| formula | space group | functional | volume, as a learned potential alone relaxes it [Å³ per atom] | formation energy, as a learned potential alone relaxes it [eV per atom] | energy above rivals, as a learned potential alone relaxes it [meV per atom] |
|---|---|---|---|---|---|
| CsAg2Bi | P4/nmm | a learned potential, which relaxed it where DFT didn't | 35.87 | -0.130 | 118 |
| Li2V8O5N5 | R-3m | the learned potential PET-OMATPES, at its own relaxed structure and not DFT's | 8.39 | -1.865 | 51 |
| Ge1 Sc1 Zr1 | P-62m, #189 | a learned potential, which relaxed it where DFT didn't | 20.35 | -0.664 | 128 |
| Cs1 F7 Tl2 | I4/mmm, #139 | the learned potential PET-MAD, at its own relaxed structure and not DFT's | 15.71 | -2.183 | 100 |
| Cl2 Zr1 | P2/m, #10 | a learned potential, which relaxed it where DFT didn't | 24.18 | -1.814 | 114 |
| Co1 O6 Pb1 Se2 | P2<sub>1</sub>, #4 | a learned potential, which relaxed it where DFT didn't | 13.64 | -1.095 | 53 |
| As4 Ba2 Ca1 Mg3 | P-4m2, #115 | a learned potential, which relaxed it where DFT didn't | 26.67 | -1.100 | 106 |
| Al2 Ir3 Ti3 | P6<sub>3</sub>/mcm, #193 | a learned potential, which relaxed it where DFT didn't | 15.17 | -0.755 | 143 |